DFT results

Within r2SCAN meta-GGA, the Ga_Ge-N_Ge associate in diamond-cubic Ge (at the measured lattice, charge 0, C3v symmetry, local vibrational mode: the 2nd highest of 2) is found to have a harmonic ¹⁴N → ¹⁵N isotope shift for the defect N atom of -12.1 cm-1. Within r2SCAN meta-GGA, the Mg_Ga-O_As associate in zinc-blende GaAs (charge -2, Cs symmetry, local vibrational mode: the 2nd highest of 3, shared by the defect's O and Mg) is found to have a Δω_harm (¹⁶O → ¹⁸O at the defect O) of -20.9 cm-1 and a change in harmonic vibrational wavenumber when magnesium-26 replaces magnesium-24 in the defect center of -3.9 cm-1. Within r2SCAN meta-GGA, the Al_Ga-N_i associate in α-GaN (charge +1, Cs symmetry, local vibrational mode: the highest of 6, mainly a stretch of N-N) is found to have a harmonic ¹⁴N → ¹⁵N isotope shift for the defect N atom of -25.7 cm-1 and a Δω_harm (¹⁴N → ¹⁵N, one N at 1.27 Å from the defect N) of -24.5 cm-1. Within r2SCAN meta-GGA, the Mo_In-O_i associate in bixbyite In2O3 (charge +1, C1 symmetry, local vibrational mode: the 2nd highest of 6) (remark: its lab check passed, but had no case like this) is found to have a Δω_harm (¹⁶O → ¹⁸O at the defect O) of -7.6 cm-1 and a harmonic ¹⁶O → ¹⁸O isotope shift for an O atom 2.40 Å from the defect O atom of -16.9 cm-1. The Al_Zn-Na_Zn associate in zincite (ZnO) (charge 0, C1 symmetry, local vibrational mode: the 2nd highest of 7, mainly a stretch of O-Al) was studied in r2SCAN meta-GGA (remark: its lab check passed, but had no case like this), where its harmonic isotopic shift on replacing ¹⁶O with ¹⁸O at a site 1.79 Å from the defect's Al equals -9.1 cm-1. The C_S-Vac_S associate in 2H-MoS2 (2H polytype, at the measured lattice, charge -1, Cs but nearly C3v symmetry, local vibrational mode: the highest of 3) was studied in r2SCAN meta-GGA, where its harmonic isotopic shift Δν relative to ¹²C on ¹³C labeling of the defect's C atom equals -26.9 cm-1. Within r2SCAN meta-GGA, the Sr_La-H_i associate in rhombohedral AlLaO3 (charge 0, C1 symmetry, local vibrational mode: the highest of 3, mainly a stretch of O-H) (remark: rough, as the stretch pulls hard on its neighbours) is found to have a deuterium isotopic shift Δν in the harmonic approximation (D substituted for the defect H) of -886.5 cm-1, a harmonic isotopic frequency ratio ω_H/ωD (D substituted for the H atom of the defect) of 1.372 and a harmonic isotopic shift on replacing ¹⁶O with ¹⁸O at a site 0.98 Å from the defect's H of -11.0 cm-1. The O_As-Si_Al associate in zinc-blende AlAs (charge 0, C3v symmetry, local vibrational mode: the 5th highest of 8, shared by the defect's O and Si, in a phonon gap) was studied in r2SCAN meta-GGA (remark: its lab check passed, but had no case like this), where its Δω_harm (¹⁶O → ¹⁸O at the defect O) equals -5.5 cm-1 and its Δω_harm (²⁸Si→³⁰Si at defect Si) equals -3.0 cm-1. Within r2SCAN meta-GGA, Al on La's site next to N on O's site in hexagonal La2O3 (P-3m1) (charge +2, at a 4-fold site of O, C1 symmetry, local vibrational mode: the 5th highest of 5, shared by the defect's Al and N) (remark: its lab check passed, but had no case like this) is found to have a harmonic ¹⁴N → ¹⁵N isotope shift for the defect N atom of -11.1 cm-1 and a harmonic isotopic shift on replacing ¹⁶O with ¹⁸O at a site 1.78 Å from the defect's Al of -4.2 cm-1. Within r2SCAN meta-GGA, the C_Si-Vac_Si associate in 4H-SiC (P63mc) (4H polytype, charge -2, Cs symmetry, local vibrational mode: the highest of 4 found about its light atoms, mostly of atoms other than the defect's C, in a phonon gap) (remark: its lab check passed, but had no case like this; the ground state's spin is unsure; further local modes may be missing) is found to have a harmonic isotopic shift Δν relative to ¹²C on ¹³C labeling of the defect's C atom of -0.8 cm-1. The B_Si-O_N associate in orthorhombic Si2N2O (Cmc21) (charge 0, C1 symmetry, local vibrational mode: the highest of 2, mainly a stretch of O-B) was studied in r2SCAN meta-GGA (remark: its lab check passed, but had no case like this; may lie within the host's longitudinal optical band), where its ¹¹B→¹⁰B isotope shift of the harmonic frequency for the defect's B atom equals 29.6 cm-1. Within r2SCAN meta-GGA, the Y_Hf-H_i associate in ferroelectric orthorhombic HfO2 (charge -2, C1 symmetry, local vibrational mode: the 3rd highest of 3) is found to have a deuterium isotopic shift Δν in the harmonic approximation (D substituted for the defect H) of -290.8 cm-1 and a harmonic isotopic frequency ratio ω_H/ωD (D substituted for the H atom of the defect) of 1.344. Within r2SCAN meta-GGA, the H_i defect in zinc-blende ZnTe (charge +1, C3v symmetry, local vibrational mode: the highest of 2, mainly a stretch of Te-H) is found to have a deuterium isotopic shift Δν in the harmonic approximation (D substituted for the defect H) of -563.0 cm-1 and a harmonic isotopic frequency ratio ω_H/ωD (D substituted for the H atom of the defect) of 1.409. The C_Al defect in wurtzite AlN (P63mc) (charge +2, Cs symmetry, local vibrational mode: the highest of 3) was studied in r2SCAN meta-GGA, where its harmonic isotopic shift Δν relative to ¹²C on ¹³C labeling of the defect's C atom equals -29.7 cm-1.